Simulation summary

- NaNbS2 (P63/mmc): PBE0@PBE calculated band gap 1.65 eV
- trigonal Al<sub>2</sub>AsP (P3m1, #156): GGA-PBEsol (remark: doubtful) thermal expansion coefficient across the c axis at 300 K 3.165 10⁻⁶/K, thermal expansion coefficient along the c axis at 300 K 2.840 10⁻⁶/K